DFT results

| Formula | Case | Theory | Remark | Bond distance of the new Cl–Al bond in the final state [Å] |
|---|---|---|---|---|
| α-AlF3(01-12) with an added AlF3 monomer | ligand transfer F* + SiHCl(CH3)2 → Cl* + SiHF(CH3)2, which hands Cl to the added Al atom (originally bonded to 5 F), lateral cell area of 1.92 nm² | r²SCAN+rVV10 | - | 2.36 |
| amorphous Al2O3 with 7.2 F per nm² | ligand transfer F* + SiCl3(CH3) → Cl* + SiFCl2(CH3), which hands Cl to a top Al atom (originally bonded to 2 O and 2 F), 1.11 nm² cell | r²SCAN+rVV10 | one patch of a glass that a learned potential made; the surface is metastable, as it has a lower form | 2.08 |